Calculated properties

Calculations on Pd2RuCoSi2 (space group P-4m2) with AM05 yield a theoretical band gap of 0.00 eV.

With MS0, we obtain for Zr3SiO8 (space group I-42m) a volume of 10.8 Å³/atom.

With SG4, we obtain for YLiTe2 (space group P-3m1) an elastic constant C13 of 14.74 GPa, an elastic constant C33 of 64.01 GPa, an elastic constant C44 of 26.73 GPa, a Poisson's ratio (Hill average) of 0.206, a longitudinal speed of sound in a polycrystal of 3.595 km/s and a transverse speed of sound in a polycrystal of 2.188 km/s.

With Stillinger-Weber (force field), we obtain for Zn3CdSeTe3 (space group Amm2) a volume of 28.2 Å³/atom.

Calculations on TlCa2IO6 (space group R3) with r²SCAN (remark: doubtful) yield a mean electron effective mass of 1.02 m_e.

With rVV10, we obtain for ZrTiTe6 (space group Pm) a formation energy of -0.54 eV/atom.

Calculations on PtHf2S6 (space group P-3m1) (-2% [11-20] uniaxial strain) with r²SCAN+D3(BJ) yield a theoretical smallest direct gap of 1.691 eV.

Calculations on hexagonal Mn3Ge (space group P63/mmc) (+2.4% equibiaxial strain in (11-20), other strain components zero) with PET-OMat-S (machine-learned potential) yield an energy relative to the unstrained cell of 2.985 meV/atom and a mean in-plane stress, positive in tension of 2.087 GPa.

Calculations on Na3Fr2Br4Cl (space group C2/m) with r²SCAN yield a highest zone-centre vibration of the computed cell of 187.1 cm⁻¹ and an energy of mixing from Fr2Na3Br5 and Fr2Na3Cl5 in the C2/m structure of -2.245 meV/atom.

Calculations on Co2CdO3 (space group P3m1) with MACE-MPA-0 (machine-learned potential) (remark: not the ground state; without LO-TO splitting) yield a highest zone-center phonon frequency of 536 cm-1.

Calculations on Hf3In2Al (space group P4/mmm) with MACE-MPA-0 (machine-learned potential) yield a formation energy of -0.23 eV/atom.

Calculations on V2HfSrO8 (space group P-3m1) with PET-MAD-S 1.6 (machine-learned potential) yield an elastic constant C44 of 23.29 GPa, a Poisson's ratio (Hill average) of 0.337, a longitudinal speed of sound in a polycrystal of 5.005 km/s, a transverse speed of sound in a polycrystal of 2.483 km/s and an elastic Debye temperature of 332.2 K.

Calculations on CuIrRuTa (space group Pmmm) with LAK yield a density of states within about 0.2 eV of the Fermi level of 0.908 states/eV per atom and a mean Fermi velocity of 2.679 10⁵ m/s.

With HSE, we obtain for Zr3MgN (space group Pmmm) (under 4 GPa pressure) (remark: without LO-TO splitting) a highest zone-center phonon frequency of 609 cm-1.

Calculations on WTa2Ge2Si4 (space group C222) with HSE (remark: doubtful: it includes the strain energy of another functional's geometry) yield a formation energy of -0.33 eV/atom.

With LDA+SOC, we obtain for Pt2YBa (space group P4/mmm) a density of states within about 0.2 eV of the Fermi level of 0.490 states/eV per atom and a mean Fermi velocity of 5.299 10⁵ m/s.

With LDA, we obtain for VMoN (space group P3m1) (using the TiVN cell parameters) a theoretical band gap of 0.00 eV.

With CHGNet 0.3.0 (machine-learned potential), we obtain for BiGd2O2 (space group I4/mmm) (under biaxial strain of +1% in the (001) plane) (remark: without LO-TO splitting) a highest zone-center phonon frequency of 429 cm-1.

Calculations on IrNaS2 (space group P-3m1) with GGA-PBEsol yield a theoretical smallest direct gap of 1.184 eV.

Calculations on AlHg2AgTe4 (space group I-42m) with r²SCAN (remark: without LO-TO splitting) yield a highest zone-center phonon frequency of 295 cm-1.

Calculations on Ga4Ag4Sc3Zr (space group C2/m) with GGA-PBEsol yield a density of states within about 0.4 eV of the Fermi level of 0.665 states/eV per atom, a shear modulus (Hill average) of 51.81 GPa, a Young's modulus (Hill average) of 132.5 GPa, a highest zone-centre vibration of the computed cell of 254.3 cm⁻¹, an energy of mixing from ScAgGa and ZrAgGa in the P63/mmc structure of 0.168 meV/atom and a Poisson's ratio (Hill average) of 0.279.

Calculations on ordered Ba0.5Ca0.5N2 (space group C2) with HSE yield a volume of 15.6 Å³/atom.

With HSE, we obtain for MgBaAsBr (space group P4/nmm) (under biaxial strain of +1% in the (110) plane) a theoretical smallest direct gap of 2.006 eV, an energy relative to the unstrained cell of 1.250 meV/atom and a mean in-plane stress, positive in tension of 0.668 GPa.

With r²SCAN, we obtain for CdSnGe2P4 (space group I-4) a formation energy of 0.05 eV/atom.

With SevenNet-l3i5 (machine-learned potential), we obtain for Zn2BiS (space group R-3m) a volume of 21.2 Å³/atom.

With PET-OMat-S (machine-learned potential), we obtain for Ta4W4TiRu (space group P-1) a bulk modulus of 232 GPa.

With PBEsol+DMFT, we obtain for Pt2PdAl (space group Fmmm) a largest lasting moment of a d shell in the paramagnet of 0.035 μB, a largest instantaneous moment of a d shell of 0.757 μB and a mass enhancement of the quasiparticles of 1.020.

With HSE, we obtain for La2NiZn (space group Amm2) (at 6 GPa) a density of states within about 0.2 eV of the Fermi level of 0.746 states/eV per atom and a mean Fermi velocity of 2.578 10⁵ m/s.

With HSE, we obtain for CaMnS2O8 (space group C2/m) a largest spin moment on one atom of 4.435 μB.

Calculations on WNbS4 (space group P-6m2) with LDA (remark: doubtful: it includes the strain energy of another functional's geometry) yield a formation energy of -1.12 eV/atom.

With r²SCAN+D3(BJ)+SOC, we obtain for CuRuHf2 (space group Fm-3m) a density of states within about 0.2 eV of the Fermi level of 0.640 states/eV per atom and a mean Fermi velocity of 3.747 10⁵ m/s.

Calculations on LiCO3 (space group R-3c) with MS2 yield a density of states within about 0.2 eV of the Fermi level of 0.573 states/eV per atom.